Computed values

When trigonal MnBi₂O₆ (P3̄1m, #162) (fixed MgBi₂O₆ cell) is calculated with HSE06, the calculated band gap is 0.0 eV.